According to r2SCAN+rVV10, C12H7NO3 (P-1, no. 2) has a 2p orbital population per C atom (occupied states) of 2.7, a band center ε_2p − E_VBM of occupied C states of -4.71 eV, a 1s orbital population per H atom (occupied states) of 0.7, a band center ε_1s − E_VBM of occupied H states of -5.73 eV, a 2p orbital population per O atom (occupied states) of 4.3 and a band center ε_2p − E_VBM of occupied O states of -4.16 eV.
At the r²SCAN level, Y2Mg7 (Cmcm) shows a 4d orbital population per Y atom (occupied states) of 2.6 and an Y 4d-band center vs. E_F (occupied states) of -1.22 eV.